Calculated properties

Q: What does HSE06 hybrid DFT give for Nb on Zn's site in MgZnSe2 (P-4m2) (an ordered alloy)?
A: The lowest charge state that is stable is 0.00 e.

Q: What does r²SCAN+rVV10 with HSE06 band edges give for a Si substitutional on Se (Si<sub>Se</sub>) in Ge<sub>4</sub>Se<sub>3</sub>S (P-1) (chemically ordered alloy, 2i site, 3 Ge neighbors, mean bond length 2.57 Å) (remark: a further charge may be stable)?
A: The lowest charge state that is stable is -2 e.

Task: estimate the HSE06 hybrid DFT result for interstitial Ni (Ni<sub>i</sub>) in cristobalite-like GeSe<sub>2</sub> (I-42d) (remark: a lower state may be missing; a further charge may be stable; this method missed its lab check).
Answer: lowest charge state that is stable -1 e

Q: What does DD-RSH-CAM give for a Te substitutional on As (Te<sub>As</sub>) in CuAu-ordered GaAlAs<sub>2</sub> (ordered phase of the alloy) (remark: this method missed its lab check)?
A: The lowest charge state that is stable is 0.00 e.

Q: What does DD-RSH-CAM give for a Ta substitutional on Zr (Ta<sub>Zr</sub>) in HfZrO<sub>4</sub> (P2<sub>1</sub>) (ordered phase of the alloy) (remark: this method missed its lab check)?
A: The lowest charge state that is stable is -3 e.

Q: What does r²SCAN with HSE06 band edges give for Mo on Ba's site in tetragonal BaTiO3 (P4mm) (remark: the perfect host is probably unstable at 0 K; a lower state may be missing; a further charge may be stable)?
A: The lowest charge state that is stable is 0.00 e.

Task: estimate the r²SCAN+rVV10 with HSE06 band edges result for Na on Mo's site in 2H-MoTe2 (P63/mmc) (remark: a further charge may be stable).
Answer: lowest charge state that is stable -2 e

Task: estimate the DD-RSH-CAM result for an Er substitutional on Zn (Er<sub>Zn</sub>) in ZnTe (remark: this method missed its lab check).
Answer: lowest charge state that is stable -1 e

Q: What does HSE06 hybrid DFT give for a Sb substitutional on Se (Sb<sub>Se</sub>) in MgZn<sub>7</sub>Se<sub>8</sub> (F-43m) (ordered alloy, 16e, Zn×4 at 2.47 Å on average) (remark: not checked against measurements)?
A: The lowest charge state that is stable is -1 e.

Q: What does DD-RSH-CAM give for a K substitutional on Li (K<sub>Li</sub>) in ferroelectric LiNbO<sub>3</sub> (remark: a further charge may be stable)?
A: The lowest charge state that is stable is 0.00 e.

Q: What does DD-RSH-CAM give for a H substitutional on Sb (H<sub>Sb</sub>) in Al<sub>8</sub>SbAs<sub>7</sub> (F-43m) (ordered phase of the alloy) (remark: a charge may not be stable; a further charge may be stable)?
A: The lowest charge state that is stable is -2 e.

Q: What does HSE06 hybrid DFT give for interstitial Cl (Cl<sub>i</sub>) in orthorhombic Sb<sub>2</sub>Se<sub>3</sub> (remark: a lower state may be missing; a further charge may be stable; this method missed its lab check)?
A: The lowest charge state that is stable is -1 e.

Task: estimate the HSE06 hybrid DFT result for interstitial Pt in rhombohedral Bi2Se3 (R-3m) (remark: a lower state may be missing; a further charge may be stable; this method missed its lab check).
Answer: lowest charge state that is stable 0.00 e

Q: What does DD-RSH-CAM give for a W substitutional on Si (W<sub>Si</sub>) in Si<sub>2</sub>CN<sub>4</sub> (Aea2) (remark: the carriers may be the host's own; a charge may not be stable)?
A: The lowest charge state that is stable is -4 e.

Task: estimate the r²SCAN with HSE06 band edges result for Cr on Y's site in YAG (Y3Al5O12) (Ia-3d) (remark: a further charge may be stable; this method missed its lab check).
Answer: lowest charge state that is stable -1 e

Q: What does DD-RSH-CAM give for Re on Zn's site in MgZnO2 (Pmc21) (an ordered alloy) (remark: a charge may not be stable)?
A: The lowest charge state that is stable is -1 e.

Q: What does HSE06 hybrid DFT give for a W substitutional on Al (W<sub>Al</sub>) in GaAl<sub>3</sub>P<sub>4</sub> (P-43m) (ordered phase of the alloy)?
A: The lowest charge state that is stable is -1 e.

Task: estimate the r²SCAN with HSE06 band edges result for interstitial B (B<sub>i</sub>) in InAlP<sub>2</sub> (P-4m2) (remark: a charge may not be stable; a lower state may be missing; a further charge may be stable).
Answer: lowest charge state that is stable -2 e

Task: estimate the DD-RSH-CAM result for an Ir substitutional on Mg (Ir<sub>Mg</sub>) in MgZn<sub>3</sub>Se<sub>4</sub> (P-43m) (ordered phase of the alloy).
Answer: lowest charge state that is stable -1 e

Task: estimate the DD-RSH-CAM result for a Sn substitutional on In (Sn<sub>In</sub>) in InAl<sub>3</sub>As<sub>4</sub> (P-43m) (ordered phase of the alloy) (remark: a charge may not be stable; this method missed its lab check).
Answer: lowest charge state that is stable -1 e

Task: estimate the DD-RSH-CAM result for Sr on In's site in wurtzite InN (P63mc) (remark: a charge may not be stable; a further charge may be stable; this method missed its lab check).
Answer: lowest charge state that is stable -1 e